DFT results

## gaseous AlH3(CO), name: carbonyltrihydridoaluminium
B2GP-PLYP-D3(BJ)//ωB97X-D3(BJ) results
remark: not checked against measurements
IE_v: 10.76 eV
adiabatic ionisation energy (cation relaxes to weakly associated fragments): 8.86 eV
EA_ad: 0.64 eV
vertical photodetachment energy of the anion: 1.57 eV

## the reaction CH3CH2CH2* → CH3CHCH2* + H* on Rh(111)
RPBE//rev-vdW-DF2 results
energy barrier for the surface reaction from the adsorbed initial state: 0.40 eV

## Si, substitutional Au atom (AuSi), spin state with total moment 1 μB for defect charge 0 and 0 μB for defect charge -1
DD-r2SCAN results
remark: the spin is unsure; such values missed their lab check
vertical emission energy for radiative electron capture at charge state 0: 0.41 eV
vertical electron photoionization energy of the defect in charge state -1: 0.65 eV
E_em^vert (h⁺ capture, initial q = -1): 0.50 eV
E_opt (vertical), hole photoionization to the valence band from charge 0: 0.74 eV

## Ru(acac)(CO)2 adsorbed on Ru(0001) precovered with 15.7 Si per nm², 1.59 nm² cell, acac: acetylacetonate
rev-vdW-DF2 results
remark: the search may have missed a lower arrangement of the layer
sum of net atomic Bader charges over the adsorbate: -0.95 e
work-function difference between the surface with and without the adsorbate: -0.74 eV
largest harmonic frequency of the adsorbed species: 3102 cm^-1

## gaseous GeMe(NH2)2, name: diamido(methyl)germanium
binary-encounter-Bethe (BEB) theory on Hartree-Fock orbitals with an ωB97M-V threshold results
remark: not checked against measurements
total cross section for ionization by electron impact at 8 eV: 0.164 Å²
total cross section for ionization by electron impact at 10 eV: 0.505 Å²
total cross section for ionization by electron impact at 12 eV: 0.966 Å²
total cross section for ionization by electron impact at 15 eV: 2.12 Å²
total cross section for ionization by electron impact at 20 eV: 4.58 Å²
total cross section for ionization by electron impact at 30 eV: 8.16 Å²

## gaseous InCl3(CO), name: carbonyltrichloroindium
r2SCAN-D4//ωB97X-D3(BJ) results
remark: not checked against measurements
IE_v: 10.69 eV
adiabatic ionisation energy: 10.36 eV
EA (vertical): 0.84 eV

## substitutional N on the O site in amorphous In-Zn-O (In:Zn = 1:3), mean value over the sites
r²SCAN results
remark: a learned potential made the glass; not checked against measurements, and a related check on crystals missed; the RPA puts such levels lower in energy
E_c − ε(−/+): 0.44 eV

## gaseous C2H5Cl, name: chloroethane
B2GP-PLYP-D3(BJ)//ωB97X-D3(BJ) results
IE_v: 11.02 eV
adiabatic ionisation energy: 10.81 eV

## bare GaN(11-20), reaction GeH4(g) → GeH3* + H* (dissociative adsorption; GeH3 goes to the Ga atom and H to the N atom) at two bonded surface atoms (bare Ga and bare N), in-plane supercell area of 1.14 nm²
transition-state theory on r2SCAN+rVV10 results
remark: this method missed its lab check on barriers
log10 of the barrier-crossing rate in s⁻¹ per vacant site from the gas phase at 700 °C and 1 Torr: 2.2
log10 of the barrier-crossing rate in s⁻¹ per vacant site from the gas phase at 900 °C and 1 Torr: 2.5
log10 of the barrier-crossing rate in s⁻¹ per vacant site from the gas phase at 1100 °C and 1 Torr: 2.6
base-10 logarithm of the forward reaction rate constant (s⁻¹) from the adsorbed complex at 700 °C: 9.3
base-10 logarithm of the forward reaction rate constant (s⁻¹) from the adsorbed complex at 900 °C: 9.8
base-10 logarithm of the forward reaction rate constant (s⁻¹) from the adsorbed complex at 1100 °C: 10.2

## fcc rhodium(111) / fcc iridium(111), the lowest in energy of 3 small samples, listed from the bottom up, strained by up to 0.6%, close-packed rows parallel, with about 25% of the atoms exchanged at random between the two interfacial planes
PBEsol + Landauer transport results
remark: the same calculation in r2SCAN missed its lab check on sharp joins of pure metals; the mixing is imposed, and needn't be stable
area-normalized resistance: 0.0639 fΩ m²
average probability that an electron coming from the lower Rh is reflected: 16.8 %
average reflection probability R for electrons incident from the upper Ir side: 6.31 %
Landauer conductance per unit cross-sectional area: 1.807 ×10¹⁵ S/m²

## gas-phase fragmentation of SnH(NH2)3⁺ to H⁺ and neutral Sn(NH2)3
ωB97M-V//ωB97X-D3(BJ) results
remark: not checked against measurements
energy change on dissociation at 0 K: 7.99 eV

## amorphous Ga2O3, O atom (bonded to 3 Ga at 1.89 to 1.93 Å), defect-free, melt-quenched sample 3
HSE06 on r2SCAN geometries results
remark: such values missed their lab check; a learned potential made the glass
¹⁷O quadrupole coupling constant (C_Q): 6.27 MHz

## gas-phase cleavage of the Ir⁺–S bond in IrS⁺ to give Ir⁺ and S
ωB97M-V//ωB97X-D3(BJ) results
remark: not checked against measurements; includes a large, rough spin-orbit shift; a ground state's spin is unsure
energy change on dissociation at 0 K: 4.15 eV

## MoCl5-reacted AlN(0001) (N-H* → N-MoCl4*, HCl byproduct) with an initial termination of NH2 on 3/4 and NH3 on 1/4 of the top Al sites, H2 adsorbed, A = 1.00 nm² per cell
transition-state theory on rev-vdW-DF2//r2SCAN+rVV10 results
remark: not checked against measurements; the polar slab has an unscreened field; the precursor's own reaction is doubtful
250 °C rate constant for desorption as the intact molecule, as log10(k/s⁻¹): 12.9
350 °C rate constant for desorption as the intact molecule, as log10(k/s⁻¹): 12.8
450 °C rate constant for desorption as the intact molecule, as log10(k/s⁻¹): 12.7

## tetragonal P42/nmc Hf0.5Zr0.5O2 with Mg substituting 3.12% of the cation sites and charge-compensating vacancies on 1.56% of the O sites, lattice-matched to the polar phase's (111) plane under -1% biaxial strain, own minimum-energy orientation, cation disorder from a single Zr16Hf15MgO63 SQS
r2SCAN+rVV10 results
remark: the tetragonal cell is distorted, and is tetragonal only on average
average effective coordination number of O: 3.4
average first-shell bond length of O: 2.138 Å

## a free-standing (100) film of 8 cation layers cut from anatase (I41/amd) TiO2, at -2% biaxial strain, bare
one-shot HSE06 on r2SCAN+rVV10 orbitals and geometries results
remark: not checked against measurements; one-shot gaps come out too wide in this compound; the k-mesh can miss a band edge
average bulk-based EA of the two surfaces: 4.06 eV

## gaseous Si(NsBu2)⁺, singlet, cation of: (di-sec-butylamido)silicon
ωB97X-D3(BJ) results
r(Si-N): 1.652 Å

## reaction Mo((CH3)3CN)2(CH3NCH2)(N(CH3)2)* → Mo((CH3)3CN)2(N(CH3)2)* + CH3NCH2* on Mo(321)
harmonic transition-state theory on optB88-vdW//rev-vdW-DF2 results
remark: the same calculation in rev-vdW-DF2 missed its lab check on barriers
log₁₀ of the forward rate constant k_f (s⁻¹) at 200 °C: 7.6
log₁₀ of the forward rate constant k_f (s⁻¹) at 300 °C: 8.6
log₁₀ of the forward rate constant k_f (s⁻¹) at 400 °C: 9.2
log10 of the reverse rate constant in s⁻¹ at 300 °C, per site at unit coverages: -5.1

## monoclinic HfO2 [No. 14], substitutional Ti impurity at the Hf site (TiHf), spin state with total moment 0 μB for defect charge 0 and 1 μB for defect charge -1
DD-r2SCAN results
remark: the host also self-traps holes; such values missed their lab check
PL band width W(0 K) for hole capture by the -1 state: 0.57 eV

## amorphous InGaZnO4, In atom (bonded to 5 O at 2.09 to 2.24 Å), defect-free, melt-quenched sample 7
HSE06 on r2SCAN geometries results
remark: such values missed their lab check, which had only other elements; a learned potential made the glass
¹¹⁵In NMR quadrupolar coupling parameter C_Q: -165 MHz

## amorphous Al2O3 with 7.2 OH per nm², reaction O-H* + Hf(MeCp)2Me2 → O-Hf(MeCp)Me2* + MeCpH (Hf(MeCp)2Me2 = dimethylbis(methylcyclopentadienyl)hafnium), 2.22 nm² cell, gas at 10 Pa
transition-state theory on r2SCAN+rVV10 results
remark: this method missed its lab check on sticking probabilities; includes a surface proton's move; one patch of a glass that a learned potential made; the slab has a lower form; with estimated vibrations
log10 of the pre-exponential factor for the reaction from the adsorbed state in s⁻¹ at 250 °C: 11.0
log10(k/s⁻¹) from the adsorbed state at 250 °C: 3.5

## hexagonal N1 Ta1 [No. 187], Ru in solid solution, chemical potentials bounded by the elemental phases or spontaneous vacancy formation, competing compounds not considered
PBEsol on r2SCAN geometries results
remark: not checked against measurements
activation energy for interstitial diffusion at equilibrium under Ta-rich conditions, referenced to the most stable site: 9.60 eV
activation energy for interstitial diffusion at equilibrium under N-rich conditions, referenced to the most stable site: 12.27 eV

## gaseous Se(OEt), name: ethoxoselenium
binary-encounter-Bethe (BEB) theory on Hartree-Fock orbitals with an ωB97M-V threshold results
remark: not checked against measurements
Maxwell-averaged electron ionisation rate coefficient ⟨σv⟩ at T_e = 2 eV: 3.5e-16 m³/s
Maxwell-averaged electron ionisation rate coefficient ⟨σv⟩ at T_e = 3 eV: 2.5e-15 m³/s
Maxwell-averaged electron ionisation rate coefficient ⟨σv⟩ at T_e = 5 eV: 1.5e-14 m³/s
Maxwell-averaged electron ionisation rate coefficient ⟨σv⟩ at T_e = 10 eV: 7.3e-14 m³/s

## polar orthorhombic (Pca21) HfO2 with La on 12.5% of the cation sites and compensating vacancies on 3.12% of the O sites, cell relaxed to zero stress, single Hf28La4O62 SQS, all units switched together through Pbcm, oxygen penetrating the cation planes
PBEsol results
remark: not checked against measurements; includes an atom's hop to another site
polarization switching barrier: 178.2 meV per formula unit
E_reversed − E_initial (dopants fixed in place): 48.6 meV per formula unit
switched charge density along c divided by two (P_s): 74.5 μC/cm²

## amorphous In-Ga-O with In:Ga = 3:1, In atom (bonded to 6 O; 3.85 Å from the defect) at interstitial H (charge -1; as a hydroxyl; nearest metals In at 2.6 Å, In at 2.6 Å, In at 3.2 Å, Ga at 3.2 Å and In at 3.3 Å)
LAK on r2SCAN geometries results
remark: such values missed their lab check, which had only other elements; a learned potential made the glass; it may ionize in a larger cell; metals trap two of the electrons, and in HSE06 such forms are almost never as stable as charge +1
¹¹⁵In NMR quadrupolar coupling parameter C_Q: -115 MHz

## CHCHCHCCH(ads) on the mixed Ni–Si termination of NiSi(010) (unit cell edges b < a < c)
rev-vdW-DF2 results
sum of net atomic Bader charges over the adsorbate: -2.39 e
ΔΦ (after minus before adsorption) at one adsorbate per 1.16 nm²: -0.54 eV
largest harmonic frequency of the adsorbed species: 3071 cm^-1

## aqueous conversion of [Mn(HO2)2(H2O)4] (octahedral, sextet, ligand bound by 2 O, protonated at O ×2) to [Mn(HO2)(H2O2)(OH)(H2O)2] (trigonal bipyramidal, sextet, ligand bound by 1 O and 1 OH, protonated at O ×2 and coordinated O), balanced by liquid water; ligand, in any protonation state: peroxide
PBE0-D3(BJ)/SMD//B3LYP-D4 with no outer waters results
remark: not checked against measurements
standard Gibbs free energy change at 25 °C: -2.4 kJ mol⁻¹

## H interstitial near the Si3N4–Si(001) interface, 0.5 Å from interface 1 into the Si, q = +1: bonded to 1 N, q = -1: bonded to 2 Si
TASK results
remark: one site in one model; shallow levels aren't counted
equilibrium trap charge state with E_F at E_v of Si: 1 e
equilibrium charge state at E_F = E_C in Si: -1 e

## cubic C1 Si1 [No. 216], (111)[-1-12] shear loading, all other σ_ij = 0
PBEsol results
true (Cauchy) shear stress when sheared by 21%: 38.2 GPa
true (Cauchy) shear stress when sheared by 24.5%: 43.5 GPa
true (Cauchy) shear stress when sheared by 28%: 47.1 GPa
true (Cauchy) shear stress when sheared by 29.8%: 48.1 GPa
true (Cauchy) shear stress when sheared by 31.5%: 47.4 GPa
true (Cauchy) shear stress when sheared by 35%: 41.8 GPa

## Hf0.5Zr0.5O2 + 6.25 at.% Al (cation basis), orthorhombic Pbca, antipolar, with 1.56% of O sites empty to balance the dopant charge, lattice-matched to the polar phase's (001) plane under -1% biaxial strain, own minimum-energy orientation, cation disorder from a single Hf15Zr15Al2O63 SQS
r²SCAN results
remark: not checked against measurements
calculated E_gap (counting any defect levels): 4.3 eV

## amorphous In-Zn-O with In:Zn = 1:2, In atom (bonded to 5 O; 3.96 Å from the defect) at an O vacancy (charge +2; the missing O was bonded to 1 In and 3 Zn; nearest metals In at 2.3 Å, Zn at 2.4 Å, Zn at 2.5 Å, Zn at 2.7 Å and Zn at 3.3 Å)
LAK on r2SCAN geometries results
remark: such values missed their lab check, which had only other elements; a learned potential made the glass
¹¹⁵In NMR quadrupolar coupling parameter C_Q: 205 MHz

## the reaction Rh(C2H4)2* → Rh(C2H4)* + C2H4* on Al/Rh-terminated RhAl(110)
r2SCAN+rVV10//rev-vdW-DF2 results
remark: the same calculation in rev-vdW-DF2 missed its lab check
energy barrier for the surface reaction from the adsorbed initial state: 1.13 eV